Within GGA-PBE, TaNbCo6 in P4/mmm is found to have an a-axis lattice constant of 3.631 Å, a lattice parameter c of 7.263 Å, a density of 10.88 g/cm^3, a mean nearest-neighbour distance of 2.567 Å, a min. Nb–1NN distance of 2.566 Å and a longest center-to-vertex distance in the Nb coordination polyhedron of 2.568 Å.